Computed values

Ir2SrSi2 [I4/mmm] by GGA-PBEsol (remark: without LO-TO splitting) -> highest phonon wavenumber at q = 0 (without LO–TO splitting) 403 cm-1